When K2AlBr5 (potassium aluminum bromide) in I4mm is calculated with r2SCAN+rVV10, the energy separation ΔE to the next valence band is 0.08 eV.